Simulation summary

| crystal | space group | method | average energy of a set of vacancies [eV] |
|---|---|---|---|
| orthorhombic Ag5Al4 | Cmcm | DFT (r2SCAN) | 0.28 |